First-principles data

Formula, Symmetry, Theory, Electron effective mass m* [m₀]
Cd2Hg2ZnS5, Imm2, r²SCAN, 0.11
SrSnSeO6, P312, HSE, 0.45